HSE06 on r2SCAN geometries predicts that an O atom (bonded to 2 In and 2 Ga; 2.71 Å from the defect) at interstitial H (charge -1; as H on metal; nearest metals Zn at 1.6 Å, Ga at 1.8 Å, Ga at 2.6 Å, Ga at 3.2 Å and In at 3.2 Å) in amorphous mixed oxide of indium, gallium and zinc in the atomic proportions 1:2:1 (remark: such values missed their lab check; a learned potential made the glass; usually not the lowest form at this charge; includes a lasting rearrangement of the glass; the sign means little, as η is near 1) has a ¹⁷O C_Q of -3.95 MHz.

HSE06 on r2SCAN geometries predicts that an O atom (bonded to 2 Ga and 1 Zn; 2.96 Å from the defect) at an O vacancy with one H 2.4 Å away (charge -1; as H on metal; the missing O was bonded to 1 Ga and 2 Zn; the metals nearest to the vacant site are Ga at 1.4 Å, Zn at 1.6 Å, Zn at 1.7 Å, Ga at 3.3 Å and Ga at 3.4 Å) in Ga-Zn-O in the amorphous phase (Ga:Zn at. ratio 1:1) (remark: such values missed their lab check; a learned potential made the glass; metals trap two of the electrons) has a ¹⁷O C_Q of 5.67 MHz.

HSE06 on r2SCAN geometries gives an O atom (bonded to 2 In and 1 Ga; 3.14 Å from the defect) at an O vacancy (charge +2; the missing O was bonded to 3 In; nearest metals In at 2.2 Å, In at 2.3 Å, In at 2.5 Å, In at 3.4 Å and In at 3.4 Å) in In-Ga-O in the amorphous phase (In:Ga at. ratio 2:1) (remark: such values missed their lab check; a learned potential made the glass) a ¹⁷O C_Q of 6.01 MHz.

r2SCAN gives an O atom (neighbours Ga at 1.92 Å (which has 4 O), Zn at 1.97 Å (4 O), Zn at 2.05 Å (4 O), Zn at 2.13 Å (3 O); 2.51 Å from the defect) at an O vacancy holding one H (charge -1; as H on metal; the missing O was bonded to 1 Ga and 3 Zn; nearest metals Ga at 1.6 Å, Zn at 1.8 Å, Zn at 2.1 Å, Zn at 2.7 Å and Ga at 3.2 Å) in Ga-Zn-O in the amorphous phase (Ga:Zn at. ratio 1:5) (remark: such values missed their lab check; a learned potential made the glass; metals trap two of the electrons, and in HSE06 such forms are almost never as stable as charge +1) a ¹⁷O C_Q of -2.54 MHz and a η_Q of 0.58.

r2SCAN predicts that an O atom (bonded to 1 In and 2 Zn; to 1 In and 3 Zn without the defect; 1.73 Å from the defect) at interstitial H (charge +1; as a hydroxyl; nearest metals Zn at 2.2 Å, Zn at 2.4 Å, Zn at 2.6 Å, Zn at 2.7 Å and In at 2.8 Å) in amorphous In-Zn oxide (In:Zn = 1:5) (remark: such values missed their lab check; a learned potential made the glass) has a ¹⁷O C_Q of 3.38 MHz and a η_Q of 0.81.

r2SCAN gives an O atom (bonded to 3 In and 1 Ga; to 2 In and 1 Ga without the defect; 3.54 Å from the defect) at an O vacancy (charge +2; the missing O was bonded to 2 In, 1 Ga and 1 Zn; nearest metals In at 2.3 Å, In at 2.6 Å, Zn at 2.7 Å, Ga at 2.7 Å and In at 3.4 Å) in amorphous In-Ga-Zn oxide (In:Ga:Zn = 2:3:1) (remark: such values missed their lab check; a learned potential made the glass) a ¹⁷O C_Q of 3.01 MHz and a η_Q of 0.80.

LAK on r2SCAN geometries gives an O atom (bonded to 2 In and 2 Zn; 2.68 Å from the defect) at an O vacancy holding two H (charge +2; as one H on metal and a hydroxyl; the missing O was bonded to 3 In; nearest metals In at 2.0 Å, In at 2.1 Å, In at 2.3 Å, Zn at 3.4 Å and In at 3.6 Å) in amorphous In-Zn oxide (In:Zn = 5:1) (remark: such values missed their lab check; a learned potential made the glass; the sign means little, as η is near 1) a ¹⁷O C_Q of 1.04 MHz.

HSE06 on r2SCAN geometries gives an O atom (of a hydroxyl; neighbours In at 2.21 Å (which has 6 O), In at 2.22 Å (6 O), Ga at 2.23 Å (5 O); H at 0.965 Å; 0.96 Å from the defect) at interstitial H (charge +1; as a hydroxyl; nearest metals Ga at 2.6 Å, In at 2.7 Å, In at 2.7 Å, Ga at 3.0 Å and Zn at 3.4 Å) in InGaZnO4 (amorphous) (remark: such values missed their lab check; a learned potential made the glass; includes a lasting rearrangement of the glass) a ¹⁷O C_Q of -6.62 MHz and a η_Q of 0.38.

r2SCAN gives an O atom (bonded to 1 In and 2 Ga; 3.05 Å from the defect) at an O vacancy holding one H (charge +1; as H on metal; the missing O was bonded to 3 Ga; nearest metals Ga at 1.9 Å, Ga at 1.9 Å, Ga at 2.6 Å, In at 3.2 Å and Ga at 3.3 Å) in In-Ga-O in the amorphous phase (In:Ga at. ratio 1:2) (remark: such values missed their lab check; a learned potential made the glass) a ¹⁷O C_Q of 6.09 MHz and a η_Q of 0.51.

LAK on r2SCAN geometries predicts that an O atom (bonded to 4 In; 2.97 Å from the defect) at interstitial H (charge +1; as a hydroxyl; nearest metals Ga at 2.2 Å, In at 2.6 Å, In at 2.6 Å, In at 2.7 Å and In at 2.7 Å) in In-Ga-O in the amorphous phase (In:Ga at. ratio 3:1) (remark: such values missed their lab check; a learned potential made the glass) has a ¹⁷O C_Q of 2.04 MHz.

LAK on r2SCAN geometries predicts that an O atom (of a hydroxyl; neighbours Zn at 2.03 Å (which has 4 O), Zn at 2.12 Å (5 O), In at 2.14 Å (5 O); H at 0.995 Å; 1.0 Å from the defect) at interstitial H (charge +1; as a hydroxyl; nearest metals Zn at 2.4 Å, Zn at 2.4 Å, Zn at 2.4 Å, Zn at 2.6 Å and In at 2.7 Å) in amorphous In-Ga-Zn oxide (In:Ga:Zn = 1:1:4) (remark: such values missed their lab check; a learned potential made the glass; includes a lasting rearrangement of the glass) has a ¹⁷O C_Q of -4.91 MHz and a η_Q of 0.64.

r2SCAN gives an O atom (bonded to 3 Ga; 3.19 Å from the defect) at an O vacancy holding one H (charge +1; as H on metal; the missing O was bonded to 2 Ga and 1 Zn; nearest metals Ga at 1.7 Å, Zn at 1.8 Å, Ga at 3.0 Å, Zn at 3.3 Å and Ga at 3.5 Å) in Ga-Zn-O in the amorphous phase (Ga:Zn at. ratio 2:1) (remark: such values missed their lab check; a learned potential made the glass) a ¹⁷O C_Q of 5.15 MHz and a η_Q of 0.59.

HSE06 on r2SCAN geometries gives an O atom (neighbours Ga at 1.85 Å (which has 4 O), Zn at 2.07 Å (5 O), In at 2.09 Å (5 O); 2.43 Å from the defect) at an O vacancy (charge +2; the missing O was bonded to 1 In and 2 Ga; nearest metals Ga at 2.4 Å, In at 2.5 Å, Ga at 2.5 Å, Zn at 2.9 Å and Zn at 3.3 Å) in amorphous In-Ga-Zn oxide (In:Ga:Zn = 1:3:2) (remark: such values missed their lab check; a learned potential made the glass) a ¹⁷O C_Q of 4.48 MHz and a η_Q of 0.70.

HSE06 on r2SCAN geometries gives an O atom (bonded to 4 Zn; to 1 Ga and 3 Zn without the defect; 2.44 Å from the defect) at an O vacancy (charge +2; the missing O was bonded to 1 Ga and 2 Zn; nearest metals Zn at 1.8 Å, Ga at 2.4 Å, Zn at 2.5 Å, Zn at 2.7 Å and Ga at 2.8 Å) in amorphous mixed oxide of indium, gallium and zinc in the atomic proportions 1:3:6 (remark: such values missed their lab check; a learned potential made the glass; includes a lasting rearrangement of the glass) a ¹⁷O C_Q of 2.94 MHz.

r2SCAN predicts that an O atom (bonded to 1 In, 1 Ga and 2 Zn; 3.11 Å from the defect) at interstitial H (charge -1; as H on metal; nearest metals Ga at 1.6 Å, In at 1.9 Å, Zn at 2.7 Å, Zn at 3.0 Å and Ga at 3.2 Å) in amorphous mixed oxide of indium, gallium and zinc in the atomic proportions 2:1:3 (remark: such values missed their lab check; a learned potential made the glass; usually not the lowest form at this charge) has a ¹⁷O C_Q of 2.60 MHz and a η_Q of 0.86.

LAK on r2SCAN geometries predicts that an O atom (bonded to 2 Ga and 2 Zn; to 2 Ga and 1 Zn without the defect; 3.69 Å from the defect) at an O vacancy (charge +2; the missing O was bonded to 1 In and 2 Ga; nearest metals In at 2.3 Å, Ga at 2.3 Å, Ga at 2.4 Å, In at 2.9 Å and In at 3.4 Å) in amorphous In-Ga-Zn oxide (In:Ga:Zn = 3:2:1) (remark: such values missed their lab check; a learned potential made the glass; includes a lasting rearrangement of the glass) has a ¹⁷O C_Q of 2.69 MHz.